Simulation summary

Task: estimate the the Bethe-Salpeter equation (on r2SCAN's bands, from HSE06's gap) result for Ruddlesden–Popper Sr3Ti2O7 (gap: HSE06).
Answer: first bright exciton energy (based on the HSE06 gap) 3.41 eV

Task: estimate the DFT-r2SCAN result for CrCo (space group P4/mmm).
Answer: E_f 0.22 eV atom⁻¹

Q: What does r2SCAN+rVV10 give for the (210) face of C2SO4F4 (space group P21/c)?
A: The surface energy γ is 0.11 J m⁻².

Q: What does DD-RSH-CAM give for Bi2Mg4O9 (space group P-3c1)?
A: The calculated band gap energy Eg from DD-RSH-CAM is 4.03 eV.

Task: estimate the DFT-r2SCAN result for Ti2CuN (space group P63/mmc).
Answer: shear modulus G 63 GPa and tensile modulus 169 GPa

Q: What does r2SCANh give for powellite (calcium molybdenum oxide)?
A: The magnetic moment is 0.00 μ_B/atom.

Q: What does r2SCAN+U+rVV10 give for CoMoTeO6 (space group P21212)?
A: The magnetic moment is 0.00 μ_B/atom.

Task: estimate the r2SCAN+U result for Nb3VO8 (space group Cmmm).
Answer: density 5.49 g/cc and energy relative to the most stable decomposition products 13 meV atom⁻¹

Q: What does an optimally tuned hybrid (PBE-based, with a spin-orbit correction) give for ordered InSe0.5S0.5 (space group P3m1)?
A: The calculated Eg,dir − Eg,fund (OT hybrid functional) is 0.92 eV.

Task: estimate the r2SCAN (on a learned potential's structures, which DFT didn't relax again where its forces were small, with any size correction from that potential's own relaxations) result for ordered Sr0.75Ca0.25O (space group Pm-3m).
Answer: hydrogen interstitial migration energy for three-dimensional diffusion 0.478 eV

Task: estimate the r2SCAN, against HSE06's band edges result for interstitial Li in Ba2TiO4 (space group P21/c).
Answer: donor transition level below the conduction band minimum 1.23 eV and depth of the deepest CTL from the closest band edge 1.23 eV

Task: estimate the r2SCAN+rVV10, without spin-orbit coupling, averaged at 300 K, over all directions result for CaC2-type barium dioxide.
Answer: avg. mh* 2.86 m_e